baddeleyite-type HfO2, hydrogen–nitrogen complex (H_i–N_i), charge -1, spin 1/2, about C1 symmetry, nucleus: Hf with 7 O at 2.12 to 2.30 Å, 1 N at 2.21 Å and 1 H at 2.45 Å, 2.21 Å from the atom with the most spin; DD-PBE0 on HSE06 geometries (remark: this charge is never the stable one; the isotropic part lacks core polarization); isotropic ¹⁷⁷Hf hyperfine coupling a -23.4 MHz; axial ¹⁷⁷Hf hyperfine coupling b (A∥ = a + 2b) -0.51 MHz